Simulation summary

HSE gives substitutional Hg on the Al site (Hg_Al) (site 1 of 2) in Al4O7Sr (space group C2/c) (site fraction 1/16) a theoretical widest band gap in the vicinity of the Fermi level of 3.727 eV, a theoretical gap between the highest occupied and lowest unoccupied levels of 1.499 eV, a net μ_spin per cell of 1 μB and a maximum local spin moment of 0.231 μB. Measurements on Al4O7Sr (C2/c) find an optical gap of 5.11 eV (powder, doped with 15% Dy3+, combustion synthesis, UV absorption). GGA-PBEsol gives Al4Ga3In3P6Sb4 (space group Cm) a mixing energy relative to In3Al2P3Sb2 and Ga3Al2P3Sb2 in the R3m structure of 2.646 meV atom⁻¹.